First-principles data

| crystal | case | functional | remark | energy of the overall reaction per atom removed [eV] |
|---|---|---|---|---|
| F-terminated m-HfO2(-111) (18.3 F nm⁻²) | reaction Hf* + 4 F* + 3 CH3COOH(g) → Hf vacancy + HfF(CH3COO)3(g) + 3 HF(g) at a top Hf atom (originally bonded to 6 F; already out on the surface, 6.3 Å from its lattice site), on a reconstructed surface, cell area 1.31 nm² | RPBE//r²SCAN+rVV10 | r2SCAN+rVV10 missed its lab check on which materials etch; the last uptake includes an O atom's return to its site; the surface has many rebuilt forms, and lower ones may exist; the surface is metastable, as it has a lower form | 1.84 |